Simulation summary

## interstitial hydrogen in amorphous indium antimony oxide (In:Sb = 5:1), mean over sites
HISS results
remark: a learned potential made the glass; not checked against measurements; leaves out levels buried in the valence band, so may be too shallow; some of its traps are shallow in r2SCAN, and may ionise in a larger cell
filled Kohn-Sham defect level relative to the conduction band minimum, charge -1, as a hydroxyl beside two trapped electrons: -1.29 eV